HLE17 run on CdCl6CsTl in #149, +1.5% biaxial strain in the (0001) plane, other dimensions held finished: calculated band gap = 2.8 eV
PBEsol+D3 run on BiCaI6K in #149 finished: calculated band gap = 2.8 eV
HSE06 run on C4Hf2TaV in #65, on the lattice of Hf2TaNbC4 finished: calculated band gap = 0.0 eV
HSE06 run on Cu2GeSSe2 in #36 finished: calculated band gap = 1.0 eV
r²SCAN+rVV10 run on CaNiSi2 in R-3m finished: calculated band gap = 0.0 eV
BEEF-vdW run on Bi2CaS4 in #166 finished: calculated band gap = 1.6 eV
PBEsol run on NaCl-type SeSr, -1.2% biaxial strain in the (001) plane finished: calculated band gap = 2.0 eV [experimental value: unstrained SeSr (NaCl type, Fm-3m): band gap = 3.81 eV (single crystal, 2 K, indirect, X conduction band to Γ valence band)]
HSE06 run on Sc2Pd2Zn in Immm finished: calculated band gap = 0.0 eV
evGW@r²SCAN run on Au2Br6LaRb in #146 finished: calculated band gap = 1.7 eV
HISS run on CsCl-type CoHf, on the lattice of CoIn finished: calculated band gap = 0.0 eV
TPSS run on CaFS in #12, on the lattice of BaSF finished: calculated band gap = 1.8 eV
MS-B86bl run on Pt2Si in I4/mmm finished: calculated band gap = 0.0 eV
WC run on AuNb in #67 finished: calculated band gap = 0.0 eV
PBEsol run on CN2VW2 in #5, at 15 GPa finished: calculated band gap = 0.0 eV
HSE06 run on Al2Co3InIr3Sc3 in #44 finished: calculated band gap = 0.0 eV
HSE06 run on TaAuCuZn in F-43m, on the lattice of HfAuCuZn finished: calculated band gap = 0.0 eV
HSE12+SOC run on Ca2GeHg2Si in #187 finished: calculated band gap = 0.0 eV
HSE06 run on BCNb2 in #38, on the lattice of V2BC finished: calculated band gap = 0.0 eV
HSE06 run on AlAsP2Sb2 in #164 finished: calculated band gap = 0.0 eV
LDA run on Al4BaS4Se4Sr in #21, at 2 GPa finished: calculated band gap = 3.2 eV
LDA run on AlO4Sb in #65 finished: calculated band gap = 1.9 eV
PBEsol+DMFT run on CuNiIn3 in P3m1 finished: calculated band gap = 0.0 eV
r²SCAN+D3(BJ)+SOC run on Bi6Ga5In in #156 finished: calculated band gap = 0.0 eV
PBEsol+DMFT run on GaNi2Y in #194 finished: calculated band gap = 0.0 eV
rev-vdW-DF2 run on Al3InN3Sb in #156 finished: calculated band gap = 0.0 eV
HSE06 run on BrCl3Fr6H2 in #8, -3% biaxial strain in the (100) plane finished: calculated band gap = 3.6 eV
M05-2X run on CdCu2S4Si in #31 finished: calculated band gap = 5.0 eV [experimental value: band gap = 2.45 eV (wurtz-stannite, 300 K, indirect)]
GW (G0W0 from HSE06) run on AsBaMg2P in #156 finished: calculated band gap = 2.0 eV
B1WC run on ClHgIn in #216 finished: calculated band gap = 1.0 eV
HSE06 run on Ta2WCO2 in Amm2, on the lattice of Ta2WCN2 finished: calculated band gap = 0.0 eV
HSE06 run on CdLiO2Rb in #12, +2% biaxial strain in the (001) plane finished: calculated band gap = 2.6 eV
r2SCAN run on Sr4GeSI2 in P2/m finished: calculated band gap = 0.3 eV